DFT results

1. monoclinic SnGeBi4Te8 (P2/m, monoclinic): r²SCAN+rVV10 mean interlayer spacing ⟨d⟩ 14.06 angstrom
2. monoclinic Hf3S2SeTe3 (Cm, monoclinic): r²SCAN+D3(BJ) mean interlayer spacing ⟨d⟩ 6.560 angstrom
3. monoclinic Ga6Te5Se (Cm, monoclinic): HSE06+D3 mean interlayer spacing ⟨d⟩ 7.558 angstrom
4. monoclinic SbSe2 (C2/m, monoclinic): HSE06+D3 mean interlayer spacing ⟨d⟩ 5.035 angstrom
5. monoclinic Ge2SnF8 (C2/m, monoclinic): r²SCAN+rVV10 mean interlayer spacing ⟨d⟩ 4.934 angstrom
6. MoO2Cl2 (Cc): r²SCAN+rVV10 mean interlayer spacing ⟨d⟩ 6.887 angstrom
7. monoclinic Mo2SeTe3 (P2/m, monoclinic): r²SCAN+rVV10 mean interlayer spacing ⟨d⟩ 6.994 angstrom
8. monoclinic MnGeCl4 (C2/m, monoclinic): r²SCAN+rVV10 mean interlayer spacing ⟨d⟩ 5.789 angstrom
9. monoclinic PtHfS3Se (Pm, monoclinic): HSE06+D3 mean interlayer spacing ⟨d⟩ 6.009 angstrom
10. monoclinic hafnium tin selenide HfSnSe4 (P2_1/m, monoclinic): HSE06+D3 mean interlayer spacing ⟨d⟩ 6.375 angstrom
11. monoclinic BiSb2GaSe6 (Cm, monoclinic): rVV10 mean interlayer spacing ⟨d⟩ 9.784 angstrom
12. monoclinic BiSeI (P2_1/m, monoclinic): HSE06+D3 mean interlayer spacing ⟨d⟩ 6.923 angstrom
13. NiCuS4 (C2/c): r²SCAN+rVV10 mean interlayer spacing ⟨d⟩ 3.489 angstrom
14. monoclinic Sn2S3Se (C2/m, monoclinic): HSE06+D3 mean interlayer spacing ⟨d⟩ 6.201 angstrom
15. Mo3S2SeTe3 (Cm): r²SCAN+rVV10 mean interlayer spacing ⟨d⟩ 6.815 angstrom
16. monoclinic Bi2Sb3GaTe9 (Cm, monoclinic): r²SCAN+D3(BJ) mean interlayer spacing ⟨d⟩ 10.34 angstrom